First-principles data

crystal, space group, method, remark, magnetic moment [μB per atom]
TlUS3, R-3, r2SCAN+rVV10, -, 0.0
Co3(HPO4)(PO4)(OH)2, P1, r2SCAN+U, the magnetic order is undecided, 0.1
TaIrSn, F-43m, HSE06, -, 0.0
CsNa2TaS4, I-42m, r2SCAN, -, 0.0
GaCrSe3, P-3m1, r2SCAN+rVV10, the magnetic order is undecided, 0.6
K2BeSnTe4, I-42m, r2SCAN, -, 0.0
NaCl-type neodymium monotelluride, -, r2SCAN+rVV10, 4f moments left out, 0.0
NaCuMnS2, P2_1/m, r2SCAN, -, 0.0